With HSE06 on r²SCAN geometries, we obtain for an H atom (neighbours Zn at 1.63 Å (which has 4 O), In at 1.98 Å (4 O); nearest O at 2.49 and 2.56 Å) at interstitial H (charge -1; as H on metal; nearest metals Zn at 1.6 Å, In at 2.0 Å, Zn at 3.2 Å, Zn at 3.3 Å and In at 3.7 Å) in InGaZnO<sub>4</sub> (amorphous, low density, 5.53 g/cm³) (remark: such values missed their lab check, which had only other elements; a learned potential made the glass; usually not the lowest form at this charge) an electric quadrupole coupling constant C_Q of the ²H nucleus of 0.051 MHz and an electric field gradient asymmetry parameter of 0.59.